[r2SCAN meta-GGA] interstitial O at the Σ3 (112)[1-10] symmetric tilt grain boundary in CsCl-type IrAl, most stable interstitial site, one solute atom per 0.88 nm² (remark: not checked against measurements): segregation energy relative to an interstitial site in bulk IrAl (negative = favourable) = -2.06 eV